Computed values

[HSE06 hybrid DFT] HfIn2 (P4/mmm), neutral Hf interstitial, 24-atom cell: N(E) within ~0.4 eV of EF = 0.518 states/eV per atom
[PBEsol+U] monoclinic TiTa₅W₆ (No. 12), neutral O interstitial, periodic cell with 24 atoms: N(E) within ~0.4 eV of EF = 0.668 states/eV per atom
[HSE12s] cubic YScIrNi (No. 216): N(E) within ~0.4 eV of EF = 0.435 states/eV per atom
[DFT (PBEsol)] tetragonal Ca₂CoPt₃Si₄ (No. 115): N(E) within ~0.4 eV of EF = 0.464 states/eV per atom, DOS spin polarization near EF = 5.19 %, max. atomic spin moment ms = 0.452 μ_B